{"compound": "CdZn7Se8", "space_group": "F-43m", "method": "Boltzmann equation in r2SCAN", "lattice thermal conductivity anisotropy ratio κ_max/κ_min at room temperature (BTE, r2SCAN)": 1.00, "lowest directional κL at room temperature (r2SCAN, phonon BTE) [W/(m·K)]": 9.18, "r2SCAN BTE mode-averaged phonon linewidth normalized by frequency at room temperature [%]": 1.10, "average κL at room temperature (BTE, r2SCAN) [W/(m·K)]": 9.18}
{"compound": "monoclinic ordered Sc2Se2.5S0.5", "space_group": "C2/m, No. 12", "method": "Boltzmann equation in r2SCAN", "remark": "without scattering by electrons", "lattice thermal conductivity anisotropy ratio κ_max/κ_min at room temperature (BTE, r2SCAN)": 2.76, "lowest directional κL at room temperature (r2SCAN, phonon BTE) [W/(m·K)]": 2.01, "average κL at room temperature (BTE, r2SCAN) [W/(m·K)]": 3.50, "direction-averaged κL (r2SCAN, 300 K, 50 nm grains) [W/(m·K)]": 2.1}